According to r²SCAN, erbium monosilicide in Cmcm has a real permittivity ε′ at 633 nm of 9.1 and an Im(ε) at 633 nm of 13.
According to r²SCAN, Y2IrZn16 in R3m has a real permittivity ε′ at 633 nm of -5.6 and an Im(ε) at 633 nm of 19.
At the r2SCAN+rVV10 level, La4AgSe2S in P2/m shows a real permittivity ε′ at 633 nm of -3.3 and an Im(ε) at 633 nm of 4.1.
According to r²SCAN, Y8C3OS3 in R-3m has a real permittivity ε′ at 633 nm of 6.0 and an Im(ε) at 633 nm of 6.3.